DFT results

When the reaction Si-O + HF → Si-F + H-O of one molecule with one Si-O bond in amorphous SiO₂ (low density) (minimum over the sampled bonds of this type) is calculated with r2SCAN on r2SCAN+rVV10 geometries (remark: barely checked against measurements; the glass is a bond-switching model; probably about 0.2 eV too low, to judge by coupled cluster on molecules; the attacked bond doesn't fully break), the energy of the transition state with respect to the separated reactants (free molecule and glass) is 0.46 eV.